Within r2SCAN on HSE06 geometries, a complex of an interstitial H atom and Cl replacing O in monoclinic ZrO$_2$ (charge +1, spin 1/2, on the O site with 3 Zr at a mean 2.09 Å, about C1 symmetry, nucleus: Zr with 6 O at 2.11 to 2.27 Å and 1 Cl at 2.44 Å, with the most spin) (remark: hardly checked against measurements for such a metal; this charge is never the stable one; the orbital term is left out, and may be large; the isotropic part lacks core polarization; in a test radical the isotropic part was over 25% off the all-electron value) is found to have a ⁹¹Zr dipolar hyperfine term T (A∥ = a$_{iso}$ + 2T) of 10.1 MHz. Within PBEsol on HSE06 geometries, a complex of C replacing O and Al replacing Zr in HfZrO$_4$ (space group No. 7) (polar orthorhombic phase, Hf and Zr in alternate (001) planes, charge 0, spin 1/2, on the O site with 1 Hf and 2 Zr at a mean 2.11 Å, about C1 symmetry, nucleus: Zr with 7 O at 2.11 to 2.29 Å, 3.09 Å from the atom with the most spin) (remark: the isotropic part lacks core polarization) is found to have a ⁹¹Zr dipolar hyperfine term T (A∥ = a$_{iso}$ + 2T) of -1.47 MHz. Within PBEsol on HSE06 geometries, a complex of a vacant O site and a vacant O site in zircon (ZrSiO$_4$) (charge +1, spin 1/2, about C2v symmetry, nucleus: Zr with 7 O at 2.05 to 2.25 Å, 3.7 Å from the atom with the most spin, mean of 2 alike) (remark: hardly checked against measurements for such a metal; the orbital term is left out, and may be large; the isotropic part lacks core polarization) is found to have a ⁹¹Zr dipolar hyperfine term T (A∥ = a$_{iso}$ + 2T) of -5.59 MHz. Within r2SCAN on HSE06 geometries, Sr on Hf's site next to Zr on Hf's site in monoclinic HfO2 (space group P21/c) (charge -1, spin 1/2, about C1 symmetry, nucleus: Zr with 7 O at 1.94 to 2.29 Å, part of the defect, 3.84 Å from the atom with the most spin) (remark: the isotropic part lacks core polarization; in a test radical the isotropic part was over 25% off the all-electron value) is found to have a ⁹¹Zr dipolar hyperfine term T (A∥ = a$_{iso}$ + 2T) of -0.09 MHz.